## the reaction cyclo[C(CH2CH3)CH2CH2CH2CH2]* → cyclo[C(CH2CH3)CH2CH2CH2CH]* + H* on Ru(10-15)
harmonic transition-state theory on r2SCAN+rVV10//rev-vdW-DF2 results
remark: the same calculation in rev-vdW-DF2 missed its lab check on barriers
log10 of the forward rate constant in s⁻¹ at 200 °C: 13.0
log10 of the forward rate constant in s⁻¹ at 300 °C: 13.1
log10 of the forward rate constant in s⁻¹ at 400 °C: 13.1
log10 of the reverse reaction rate per site in s⁻¹ at unit coverages and 300 °C: 4.5

## reaction SiCl2SiCl3* → SiCl3* + SiCl2* on Si-terminated C54-TiSi2(111) precovered with 8.8 Si per nm², 1.36 nm² cell
harmonic transition-state theory on r2SCAN+rVV10//rev-vdW-DF2 results
remark: the same calculation in rev-vdW-DF2 missed its lab check on clean surfaces' barriers; the barrier may be too high, as the path starts above the reactants' lowest state
log10 of the forward rate constant in s⁻¹ at 200 °C: 0.7
log10 of the forward rate constant in s⁻¹ at 300 °C: 2.9
log10 of the forward rate constant in s⁻¹ at 400 °C: 4.3
log10 of the reverse reaction rate per site in s⁻¹ at unit coverages and 300 °C: -0.2

## reaction Rh(acac)(CO)2* → Rh(acac)(CO)* + CO* on Rh(111) precovered with 6.4 CH3 per nm², 1.57 nm² cell, acac: acetylacetonate
harmonic transition-state theory on r2SCAN+rVV10//rev-vdW-DF2 results
remark: the same calculation in rev-vdW-DF2 missed its lab check on clean surfaces' barriers; the slab's lower magnetic state isn't used; may be too fast, as any rise to the separated fragments isn't counted
log10 of the forward rate constant in s⁻¹ at 200 °C: 10.7
log10 of the forward rate constant in s⁻¹ at 300 °C: 11.1
log10 of the forward rate constant in s⁻¹ at 400 °C: 11.3
log10 of the reactive uptake coefficient at 300 °C, excluding site blocking by the layer: 0.0

## reaction Ti(CH3CH(CH3)O)(CH3C(CH3)O)* → Ti(CH3CH(CH3)O)* + CH3C(CH3)O* on Al-terminated Al3Ti(110)
harmonic transition-state theory on optB88-vdW//rev-vdW-DF2 results
remark: the same calculation in rev-vdW-DF2 missed its lab check on barriers; the program warned about an electronic state; the saddle has no imaginary mode on a rigid slab
log10 of the forward rate constant in s⁻¹ at 200 °C: -1.5
log10 of the forward rate constant in s⁻¹ at 300 °C: 1.0
log10 of the forward rate constant in s⁻¹ at 400 °C: 2.7

## NiO(CH2CHCH2)* dissociation to Ni(CH2CHCH2)* + O* at the (111) surface of nickel
harmonic transition-state theory on RPBE//rev-vdW-DF2 results
remark: the saddle has no imaginary mode on a rigid slab
log10 of the forward rate constant in s⁻¹ at 200 °C: 8.6
log10 of the forward rate constant in s⁻¹ at 300 °C: 9.3
log10 of the forward rate constant in s⁻¹ at 400 °C: 9.8
log10 of the reverse reaction rate per site in s⁻¹ at unit coverages and 300 °C: 6.2

## the reaction AlCl* + H* → Al* + HCl* on Mo(110)
harmonic transition-state theory on optB88-vdW//rev-vdW-DF2 results
remark: the same calculation in rev-vdW-DF2 missed its lab check on barriers; a lower path, on which other bonds change too, may exist; a much lower path may exist
base-10 logarithm of the per-site forward rate constant in s⁻¹ at 200 °C and unit coverages: -20.3
base-10 logarithm of the per-site forward rate constant in s⁻¹ at 300 °C and unit coverages: -14.2
base-10 logarithm of the per-site forward rate constant in s⁻¹ at 400 °C and unit coverages: -9.8
log10 of the reverse reaction rate per site in s⁻¹ at unit coverages and 300 °C: 4.0

## the reaction SiICH3* → SiCH3* + I* on Si-terminated TiSi(210) (axes b < c < a)
harmonic transition-state theory on RPBE//rev-vdW-DF2 results
log10 of the forward rate constant in s⁻¹ at 200 °C: 8.8
log10 of the forward rate constant in s⁻¹ at 300 °C: 9.5
log10 of the forward rate constant in s⁻¹ at 400 °C: 10.1
log10 of the reverse reaction rate per site in s⁻¹ at unit coverages and 300 °C: 13.1

## Al(CH3)3Cl* dissociation to Al(CH3)3* + Cl* at the (0001) surface of cobalt
harmonic transition-state theory on RPBE//rev-vdW-DF2 results
remark: a bond is so stretched that an adsorbate may be little more than its pieces; only an estimate, as no saddle converged; a reactant or product has no intact minimum
log10 of the forward rate constant in s⁻¹ at 200 °C: 9.9
log10 of the forward rate constant in s⁻¹ at 300 °C: 10.3
log10 of the forward rate constant in s⁻¹ at 400 °C: 10.5

## the reaction Cu(vtms)* → Cu* + vtms* on Al-terminated θ-CuAl2(001), vtms: vinyltrimethylsilane, SiC5H12
harmonic transition-state theory on r2SCAN+rVV10//rev-vdW-DF2 results
remark: the same calculation in rev-vdW-DF2 missed its lab check on barriers; the saddle has no imaginary mode on a rigid slab; the surface itself rearranges
log10 of the forward rate constant in s⁻¹ at 200 °C: 7.8
log10 of the forward rate constant in s⁻¹ at 300 °C: 8.5
log10 of the forward rate constant in s⁻¹ at 400 °C: 8.9

## the reaction Rh(CH2CHCH)(CO)2* → Rh(CO)2* + CH2CHCH* on Si-terminated MnP-type RhSi(011) (axes b < a < c)
harmonic transition-state theory on RPBE//rev-vdW-DF2 results
log10 of the forward rate constant in s⁻¹ at 200 °C: 13.0
log10 of the forward rate constant in s⁻¹ at 300 °C: 13.1
log10 of the forward rate constant in s⁻¹ at 400 °C: 13.1
log10 of the reverse reaction rate per site in s⁻¹ at unit coverages and 300 °C: 7.3

## surface dissociation step CH3NH2* + * → CH3NH* + H* on Al/Ni-terminated NiAl(110)
harmonic transition-state theory on r2SCAN+rVV10//rev-vdW-DF2 results
remark: the same calculation in rev-vdW-DF2 missed its lab check on barriers
log10 of the forward rate constant in s⁻¹ at 200 °C: 2.8
log10 of the forward rate constant in s⁻¹ at 300 °C: 4.6
log10 of the forward rate constant in s⁻¹ at 400 °C: 5.9
log10 of the reverse reaction rate per site in s⁻¹ at unit coverages and 300 °C: 4.9
log10 of the reactive sticking coefficient at 300 °C: -2.1

## the reaction cyclo[CH(SiCl2)CHCHCHCH]* → cyclo[CH(SiCl)CHCHCHCH]* + Cl* on Si-terminated Mo3Si(110)
harmonic transition-state theory on RPBE//rev-vdW-DF2 results
log10 of the forward rate constant in s⁻¹ at 200 °C: 6.7
log10 of the forward rate constant in s⁻¹ at 300 °C: 7.8
log10 of the forward rate constant in s⁻¹ at 400 °C: 8.5
log10 of the reverse reaction rate per site in s⁻¹ at unit coverages and 300 °C: 10.3

## N(CH3)2 ligand loss from adsorbed Al(N(CH3)2)(acac) giving surface-bound Al(acac) and N(CH3)2 species on IrAl(110) (Al/Ir-terminated), acac: acetylacetonate
harmonic transition-state theory on RPBE//rev-vdW-DF2 results
log10 of the forward rate constant in s⁻¹ at 200 °C: -0.6
log10 of the forward rate constant in s⁻¹ at 300 °C: 1.7
log10 of the forward rate constant in s⁻¹ at 400 °C: 3.3
log10 of the reverse reaction rate per site in s⁻¹ at unit coverages and 300 °C: 4.7

## dissociation of adsorbed AlH3F into adsorbed AlH2F and an adsorbed H atom on Al-terminated γ-TiAl(110)
harmonic transition-state theory on r2SCAN+rVV10//rev-vdW-DF2 results
remark: the same calculation in rev-vdW-DF2 missed its lab check on barriers; a bond is so stretched that an adsorbate may be little more than its pieces; the slab's lower magnetic state isn't used
log10 of the forward rate constant in s⁻¹ at 200 °C: 10.9
log10 of the forward rate constant in s⁻¹ at 300 °C: 11.3
log10 of the forward rate constant in s⁻¹ at 400 °C: 11.6
log10 of the reverse reaction rate per site in s⁻¹ at unit coverages and 300 °C: 9.7

## Si(CH3)3(ads) → Si(CH3)2(ads) + CH3(ads) on Ir(111)
harmonic transition-state theory on rev-vdW-DF2 results
remark: this method missed its lab check on barriers
log10 of the forward rate constant in s⁻¹ at 200 °C: 9.9
log10 of the forward rate constant in s⁻¹ at 300 °C: 10.4
log10 of the forward rate constant in s⁻¹ at 400 °C: 10.7
log10 of the reverse reaction rate per site in s⁻¹ at unit coverages and 300 °C: 5.0

## surface step RuCl4* + AlCl3* → AlCl4* + RuCl3* on the aluminum-terminated (100) face of RuAl
harmonic transition-state theory on rev-vdW-DF2 results
remark: this method missed its lab check on barriers; close to its periodic image, so may depend on the cell's size
base-10 logarithm of the per-site forward rate constant in s⁻¹ at 200 °C and unit coverages: 0.6
base-10 logarithm of the per-site forward rate constant in s⁻¹ at 300 °C and unit coverages: 2.7
base-10 logarithm of the per-site forward rate constant in s⁻¹ at 400 °C and unit coverages: 4.2

## MoO(NH2)(OH)(ad) → MoO2(NH2)(ad) + H(ad) on β-Mo2N(001) (Mo/N-terminated)
harmonic transition-state theory on rev-vdW-DF2 results
remark: this method missed its lab check on barriers
log10 of the forward rate constant in s⁻¹ at 200 °C: 4.2
log10 of the forward rate constant in s⁻¹ at 300 °C: 5.7
log10 of the forward rate constant in s⁻¹ at 400 °C: 6.8
log10 of the reverse reaction rate per site in s⁻¹ at unit coverages and 300 °C: -1.1

## the reaction CH2CCH* → CH2C* + CH* on Ru/Si-terminated CsCl-type RuSi(110)
harmonic transition-state theory on r2SCAN+rVV10//rev-vdW-DF2 results
remark: the same calculation in rev-vdW-DF2 missed its lab check on barriers
log10 of the forward rate constant in s⁻¹ at 200 °C: 3.8
log10 of the forward rate constant in s⁻¹ at 300 °C: 5.5
log10 of the forward rate constant in s⁻¹ at 400 °C: 6.7
log10 of the reverse reaction rate per site in s⁻¹ at unit coverages and 300 °C: 5.0

## reaction Ta(HN(CH3)2)N* → TaN* + HN(CH3)2* on N-terminated ε-TaN(10-11)
harmonic transition-state theory on rev-vdW-DF2 results
remark: this method missed its lab check on barriers
log10 of the forward rate constant in s⁻¹ at 200 °C: 5.1
log10 of the forward rate constant in s⁻¹ at 300 °C: 6.5
log10 of the forward rate constant in s⁻¹ at 400 °C: 7.5
log10 of the reverse reaction rate per site in s⁻¹ at unit coverages and 300 °C: 5.2

## surface reaction NH3(ads) + O(ads) → NH2(ads) + OH(ads) on Co/Si-terminated CoSi(100)
harmonic transition-state theory on RPBE//rev-vdW-DF2 results
remark: a lower minimum lies just before the saddle
base-10 logarithm of the per-site forward rate constant in s⁻¹ at 200 °C and unit coverages: 6.5
base-10 logarithm of the per-site forward rate constant in s⁻¹ at 300 °C and unit coverages: 7.6
base-10 logarithm of the per-site forward rate constant in s⁻¹ at 400 °C and unit coverages: 8.4

## Co(CO)3* → Co(CO)2* + CO* on Co/Si-terminated CoSi2(110)
harmonic transition-state theory on RPBE//rev-vdW-DF2 results
log10 of the forward rate constant in s⁻¹ at 200 °C: 9.9
log10 of the forward rate constant in s⁻¹ at 300 °C: 10.4
log10 of the forward rate constant in s⁻¹ at 400 °C: 10.8
log10 of the reverse reaction rate per site in s⁻¹ at unit coverages and 300 °C: 6.6

## surface dissociation step CH2CHCH* + * → CHCHCH* + H* on Ni/Si-terminated NiSi(111)
harmonic transition-state theory on optB88-vdW//rev-vdW-DF2 results
remark: the same calculation in rev-vdW-DF2 missed its lab check on barriers
log10 of the forward rate constant in s⁻¹ at 200 °C: 5.4
log10 of the forward rate constant in s⁻¹ at 300 °C: 6.8
log10 of the forward rate constant in s⁻¹ at 400 °C: 7.7
log10 of the reverse reaction rate per site in s⁻¹ at unit coverages and 300 °C: 2.6

## the reaction CH3N(C)CH2CH2N(CH2)CH3* → CH3N(C)CH2CH2N(CH)CH3* + H* on Al/Co-terminated CoAl(110)
harmonic transition-state theory on RPBE//rev-vdW-DF2 results
log10 of the forward rate constant in s⁻¹ at 200 °C: 11.3
log10 of the forward rate constant in s⁻¹ at 300 °C: 11.6
log10 of the forward rate constant in s⁻¹ at 400 °C: 11.9
log10 of the reverse reaction rate per site in s⁻¹ at unit coverages and 300 °C: 7.2

## amidinate ligand loss from Al(CH3CH(CH2)CH3)(Me-amd)* to give Al(CH3CH(CH2)CH3)* and Me-amd* on Al/Sc-terminated Al3Sc(111), Me-amd: N,N'-dimethylacetamidinate
harmonic transition-state theory on optB88-vdW//rev-vdW-DF2 results
remark: the same calculation in rev-vdW-DF2 missed its lab check on barriers; DFT didn't follow the whole path
log10 of the forward rate constant in s⁻¹ at 200 °C: 7.4
log10 of the forward rate constant in s⁻¹ at 300 °C: 8.1
log10 of the forward rate constant in s⁻¹ at 400 °C: 8.6
log10 of the reverse reaction rate per site in s⁻¹ at unit coverages and 300 °C: 9.5